{"compound": "AlInN2", "space_group": "R-3m", "method": "GGA-PBE", "ΔEf [eV atom⁻¹]": -0.28}